First-principles data

the gas-phase reaction Mo(MeCp)(CO)2(NO) → Mo(MeCp)(CO)2 + NO
functional: r2SCAN-D4//PBE0-D3(BJ)
remark: not checked against measurements; a ground state's spin is unsure
ΔH_diss(298 K) of the bond: 370.0 kJ mol⁻¹

gas-phase reaction W(NEtMe)5 → W(NEtMe)4 + NEtMe
functional: ωB97M-V//PBE0-D3(BJ)
remark: not checked against measurements
ΔH_diss(298 K) of the bond: 185.3 kJ mol⁻¹
reaction free energy at 298 K and 1 bar: 117 kJ mol⁻¹
reaction free energy at 500 K and 1 bar: 73 kJ mol⁻¹
reaction free energy at 700 K and 1 bar: 31 kJ mol⁻¹

gas-phase reaction HfCp(OtBu)3 → HfCp(OtBu)2 + OtBu
functional: r2SCAN-D4//PBE0-D3(BJ)
remark: not checked against measurements
ΔH_diss(298 K) of the bond: 452.5 kJ mol⁻¹

gas-phase reaction SiCl2(C2H4) → SiCl2 + C2H4
functional: ωB97M(2)//PBE0-D3(BJ)
remark: not checked against measurements
ΔH_diss(298 K) of the bond: 95.8 kJ mol⁻¹

the gas-phase reaction Ir(EtCp)(chd) → Ir(chd) + EtCp, chd: 1,3-cyclohexadiene
functional: CCSD(T)//PBE0-D3(BJ)
remark: not checked against measurements
ΔH_diss(298 K) of the bond: 528.1 kJ mol⁻¹

gas-phase reaction Rh(allyl)(C2H4)2 → Rh(allyl)(C2H4) + C2H4
functional: CCSD(T)//PBE0-D3(BJ)
remark: not checked against measurements
ΔH_diss(298 K) of the bond: 129.9 kJ mol⁻¹

gas-phase reaction GaCl2(StBu) → GaCl2 + StBu
functional: ωB97M(2)//PBE0-D3(BJ)
remark: not checked against measurements
ΔH_diss(298 K) of the bond: 329.6 kJ mol⁻¹

gas-phase reaction MgCp(OiPr) → MgCp + OiPr
functional: r2SCAN-D4//PBE0-D3(BJ)
remark: not checked against measurements
ΔH_diss(298 K) of the bond: 376.6 kJ mol⁻¹